First-principles data

| Formula | Case | Method | Remark | log10(R_Cu(111)/R_HfO2) for uptake at 150 °C | log10(R_Cu(111)/R_HfO2) for uptake at 350 °C |
|---|---|---|---|---|---|
| clean Cu(111) vs. amorphous HfO2 with 6.7 OH/nm² | initial uptake of HfI4 after the inhibitor pyridine (100 Pa; a layer with a one-molecule gap in each cell wherever it stays), precursor supplied at 10 Pa | transition-state theory on r2SCAN+rVV10 (no better than guessing on published processes) | this method missed its lab check on sticking probabilities; first steps on ideal surfaces, not a film's selectivity; one patch of a glass that a learned potential made; this approach missed its lab check on selectivity; uptake on Cu(111) may be too low; uptake on HfO2 may be too high | 0.0 | 0.0 |